{"formula": "V4GeSiN2", "sg": "No. 187", "case": "neutral He interstitial, supercell size: 32 atoms", "xc": "r²SCAN", "largest atomic shift in the host crystal [Å]": 0.703}
{"formula": "RbTaP2O8", "sg": "No. 12", "case": "neutral vacant O site (site 1 of 3), supercell size: 36 atoms", "xc": "r²SCAN", "largest atomic shift in the host crystal [Å]": 0.486}
{"formula": "In2Ga2AsSb3", "sg": "No. 6", "case": "neutral interstitial As, supercell size: 32 atoms", "xc": "r²SCAN", "largest atomic shift in the host crystal [Å]": 1.326}
{"formula": "Zr2MoCu intermetallic", "sg": "No. 225", "case": "neutral H interstitial, supercell size: 32 atoms", "xc": "r²SCAN", "largest atomic shift in the host crystal [Å]": 0.197}